HfSeS2 in Pm | HSE06 with spin-orbit coupling | calculated VBM–CBM gap 1.06 eV
scheelite-type CaWO₄ | r2SCAN | conduction-band density of states effective mass 3.74 m_e | smallest principal value of the conduction-band effective mass tensor 3.10 m_e | electron effective mass in the heaviest direction 6.27 m_e | splitting between the lowest and next conduction bands at the conduction band minimum 0.46 eV | m*_DOS,h 6.40 m_e | hole effective mass in the lightest direction 2.26 m_e
NaNbF₆ (sodium niobium fluoride) in Fm3̄m, no. 225 | r2SCAN+rVV10 | average volume per atom 17.9 A^3/atom
intermetallic LuPd₂ in I4/mmm, no. 139 | r2SCAN | magnetic moment 0.00 μ_B/atom